DFT (PBE) run on Dy3CoBi5 (P63/mcm) finished: average volume per atom = 27 Å³ per atom
HSE06 hybrid DFT run on BAl2N3 (Immm) finished: computed Eg = 3.6 eV
r2SCAN meta-GGA run on PbCd5S2Se4 (Cm, #8), under uniaxial strain of +0.75% in the [010] direction finished: maximum first-shell Cd–neighbour separation r_max = 2.706 Å, strain averaged over the two transverse directions = -0.217 %
PBE+D3(BJ) run on SrPbSiGeO6 (Pmmm, #47), -1.5% (001) biaxial strain finished: computed Eg = 0.3 eV
rev-vdW-DF2 run on ordered HfS0.5SeTe0.5 (P3m1, #156) finished: formation enthalpy = -1.4 eV/atom
DFT (PBE) run on CaSc2ZrO6 (R32, #155) finished: directionally averaged hole effective mass (harmonic mean) = 0.812 m_0
DFT (PBEsol) run on Li3TaSe2Te2 (Cmm2, #35) finished: average volume per atom = 32 Å³ per atom
DFT (PBEsol) run on CdZn2Te3 (I-4m2, #119), sheared by +1.5% between the [001] and [110] axes finished: mean NN distance = 2.661 Å, shortest Zn–neighbor distance in the first coordination shell = 2.635 Å, maximum first-shell Zn–neighbour separation r_max = 2.649 Å
DFT-LDA run on epsilon-Ag3Sn (Pmmn, #59), under uniaxial strain of +0.8% in the [001] direction finished: DOS within ~0.2 eV of EF = 0.273 states/eV per atom, E_strained − E_unstrained = 0.289 meV atom⁻¹, longitudinal stress in uniaxial tension (+) or compression (−) = 0.551 GPa
r2SCAN meta-GGA run on monoclinic CoGe finished: DOS within ~0.2 eV of EF = 0.483 states/eV per atom
DFT (PBE) run on ordered In0.5Ga0.5P0.5Sb0.5 (P3m1, #156), +1.6% (0001) biaxial strain finished: average volume per atom = 29 Å³ per atom
DFT (PBEsol) run on SnSiO4 (Cmmm), +1.2% biaxial strain in the (010) plane finished: maximum first-shell O–neighbour separation r_max = 2.278 Å, relative change in the (010) interplanar spacing = -0.266 %